DFT results

MgPtCuGa [F-43m] by SG4 → volume 14.3 Å³/atom